Simulation summary

[PBE0-D3(BJ)//ωB97X-D3(BJ)] gas-phase ligand exchange Ir(acac)(CO)2 + Al(CH3)3 → Ir(CH3)(CO)2 + Al(acac)(CH3)2, acac: acetylacetonate (remark: not checked against measurements): reaction enthalpy at 298 K = -26.4 kJ/mol
[binary-encounter-Bethe (BEB) theory on Hartree-Fock orbitals with an ωB97M-V threshold] gaseous W(CO)4(N2), name: tetracarbonyl(dinitrogen)tungsten (remark: not checked against measurements; its ionization threshold is unsure; Hartree-Fock's electronic state may differ from DFT's): total electron-impact ionization cross section at 8 eV = 0.0533 Å², total electron-impact ionization cross section at 10 eV = 1.13 Å², total electron-impact ionization cross section at 12 eV = 2.22 Å², total electron-impact ionization cross section at 15 eV = 3.56 Å², total electron-impact ionization cross section at 20 eV = 6.13 Å², total electron-impact ionization cross section at 30 eV = 11.7 Å²
[a mean-field microkinetic model on RPBE//rev-vdW-DF2 (worse than guessing on published processes)] IrAl thermal ALD with alternating IrCl(CO)3 and Al(CH3)3 pulses, IrCl(CO)3 first, on IrAl(110) with mixed Al–Ir termination, doses: 10 Pa for 2 s then 100 Pa for 10 s, with 5 s purges (remark: this model missed its lab check; growth from the precursor alone may be false; the model has no sink for the precursor's carbon, so any that stays limits growth; saturation is unsure, as dense layers rebuild the surface; self-limited growth, off the film's composition, with solid C favoured): net Al growth per cycle (200 °C) = 0.00 atoms/nm², net Ir growth per cycle (200 °C) = 1.0 atoms/nm²
[transition-state theory on HSE06-D3(BJ)//r2SCAN+rVV10] amorphous HfO2 film surface with an areal OH density of 6.7/nm², reaction O-H* + HfCp2Me2 → O-Hf(C5H5)Me2* + CpH (HfCp2Me2 = bis(cyclopentadienyl)dimethylhafnium) at a full inhibitor layer of bis(dimethylamino)dimethylsilane (bound by SiMe2(NMe2)2 + H* → SiC4H12N* + C2H7N; 1.7 per nm²), less one molecule per cell,, 1.19 nm² cell, gas at 10 Pa (remark: not checked against measurements; from a constrained structure, not a true saddle; includes a rearrangement of the surface; one patch of a glass that a learned potential made; with estimated vibrations): log10 of the net rate per site in s⁻¹, ignoring competing reactions (150 °C) = -11.8, log10 of the net rate per site in s⁻¹, ignoring competing reactions (250 °C) = -8.3, log10 of the net rate per site in s⁻¹, ignoring competing reactions (350 °C) = -7.3
[ωB97M-V//ωB97X-D3(BJ)] gaseous FeCp(OH), name: (cyclopentadienyl)(hydroxo)iron (remark: a ground state's spin is unsure; spin-contaminated): change in the cation's energy on relaxing from the neutral's geometry = -0.23 eV
[HSE06 on r2SCAN geometries] a-In–Ga–Zn–O with cation ratio In:Ga:Zn = 5:1:6, O atom (bonded to 1 In, 1 Ga and 1 Zn; 3.07 Å from the defect) at an O vacancy (charge 0; the missing O was bonded to 1 In, 1 Ga and 2 Zn; nearest metals Ga at 1.7 Å, In at 1.8 Å, Zn at 1.9 Å, Zn at 2.8 Å and Zn at 2.9 Å) (remark: such values missed their lab check; a learned potential made the glass): quadrupole coupling C_Q of ¹⁷O = 4.71 MHz
[optB86b-vdW] anti-aligned ZrSe2 bilayer in the AbC AcB registry, under a vertical pressure of 1 GPa, sites lettered from the bottom, anions in capitals (remark: not checked against measurements): electrostatic potential step (vacuum above minus below) = 98.5 mV, interlayer shear mode of rigid layers = 16.2 cm-1, interlayer breathing mode of rigid layers = 38.9 cm-1, mean electrostatic potential at the upper layer's atoms minus the lower's = 82.7 mV
[r2SCAN+rVV10] (10-10)-oriented β-phase Si3N4 with 3 Cl in place of each of 0.8 N atoms per nm² of its originally bare surface, 1.32 nm² cell (remark: a rebuilt layer, which a real surface needn't reach): number of broken back bonds in the cell = 2